Mo6C5 (C2/m, no. 12) / MACE-MPA-0 (machine-learned potential) (remark: without LO-TO splitting) / top optical phonon 707 cm⁻¹
Pb5S4Se (I4/mmm) / LDA (remark: without LO-TO splitting) / top optical phonon 220 cm⁻¹
PdCoFe2 (P4/mmm, no. 123) / PET-OMat-S (machine-learned potential) (remark: without LO-TO splitting) / top optical phonon 243 cm⁻¹
In2GaSb2Bi (Imm2, no. 44) / GGA-PBEsol (remark: without LO-TO splitting) / top optical phonon 195 cm⁻¹
NbYN2S (P-6m2, no. 187) / PET-OMat-S (machine-learned potential) (remark: without LO-TO splitting) / top optical phonon 778 cm⁻¹
MoTi3N2 (Imm2, no. 44) / PET-OMat-S (machine-learned potential) (remark: without LO-TO splitting) / top optical phonon 633 cm⁻¹
ordered In0.2Ga0.8P (Imm2, no. 44) / PET-OMAD-S (machine-learned potential) (remark: without LO-TO splitting) / top optical phonon 371 cm⁻¹
Ni4WTi (C2/m, no. 12) / PET-OMat-S (machine-learned potential) (remark: without LO-TO splitting) / top optical phonon 272 cm⁻¹
In2Sr4PN (Amm2, no. 38) / GGA-PBE (remark: without LO-TO splitting) / top optical phonon 333 cm⁻¹
ordered Na0.5Li0.5TiO2 (C2/m, no. 12) / MACE-MPA-0 (machine-learned potential) (remark: without LO-TO splitting) / top optical phonon 558 cm⁻¹
ordered NiGe0.5Si0.5 (Pmm2, no. 25) / MACE-MPA-0 (machine-learned potential) (remark: without LO-TO splitting) / top optical phonon 323 cm⁻¹
ScLi6Na (R-3m, no. 166) / PET-OMat-S (machine-learned potential) (remark: without LO-TO splitting) / top optical phonon 318 cm⁻¹